First-principles data

Crystal, Space group, Theory, Remark, Result
tetragonal ZnCdGe2P4(1 2 1) surface, #82, r2SCAN, -, surface energy per unit area 0.82 J m-2
cubic Ir3Ba4LiN6, #229, r2SCAN, -, formation energy from the elements -0.59 eV atom⁻¹
tetragonal Zn2Au4Ca(1 1 0) surface, #139, r2SCAN, -, surface energy per unit area 0.80 J m-2
monoclinic WNbCsO6, #9, r2SCAN, -, modulus of rigidity (G) 49 GPa; tensile modulus 127 GPa
Ni3ZnAlGe5, Immm, r2SCAN, -, modulus of rigidity (G) 49 GPa; tensile modulus 129 GPa
orthorhombic AlCaSr2O4F, #69, r2SCAN, -, mass density 4.48 g/cm^3; energy relative to competing phases 15 meV per atom; cohesive energy of the solid 5.77 eV atom⁻¹
cubic AlZn3Ni8Nb4, #221, r2SCAN, -, V/N 13.0 Å3/atom
rhombohedral Th4La3N7, #146, r2SCAN, -, modulus of rigidity (G) 81 GPa; tensile modulus 207 GPa
rhombohedral NiFe3, #166, r2SCAN, -, net spin moment 2.27 Bohr magnetons per atom
hexagonal CoMg2H6, #186, r2SCAN, the magnetic order is undecided, net spin moment 0.02 Bohr magnetons per atom
Ba3NbO6, P1, HSE06, -, calculated minimum direct band gap 2.41 eV; calculated SOC-corrected band gap 2.38 eV
LiNiRhSb, P4/nmm, r2SCAN, -, formation energy from the elements -0.42 eV atom⁻¹